First-principles data

Compound & Space group & Case & Functional & QB(Zn, TS) from Bader charge analysis [e] & μ(Zn) at the transition state [μ_B] & Transition-state relaxation volume [Å^3] & Minimum Zn-Al distance at the transition state [Å] & Minimum Zn-Nb distance at the transition state [Å] \\
\hline
niobium trialuminide & I4/mmm, No. 139 & Zn diffusion via vacancies, Al-site substitutional–vacancy pair, vacancy also on the Al site & r²SCAN & -0.44 & 0 & -0.3 & 2.56 & 2.65 \\